Calculated properties

ωB97M-V/SMD//B3LYP-D4 predicts that the transition state in the aqueous cleavage of the Sn-O bond of SnF3-OSi(OH)3 (a cluster model of a silicate of Sn) by OH⁻ (3 further explicit waters, etchant at 1 mol/L, hydrolysis; at this point: Sn-O breaks) has an intrinsic atomic orbital partial charge on the central tin atom of 2.10 e and an IAO charge on the leaving O of -0.93 e.